Computed values

Within HSE06, the vacancy-C pair (VB–CB) in BN (space group F-43m, no. 216) (charge 0, spin 1, about Cs symmetry, nucleus: B with 4 N at 1.52 to 1.59 Å, 3.05 Å from the atom with the most spin, mean of 2 alike) is found to have a C_Q(¹¹B) of -0.41 MHz, a quadrupole asymmetry parameter of 0.81, a Voronoi spin population of the atom of -0.003 electrons, an integrated s spin density inside the atomic PAW sphere of -0.003 electrons and a l = 1 component of the spin population in the atom's PAW sphere of -0.008 electrons.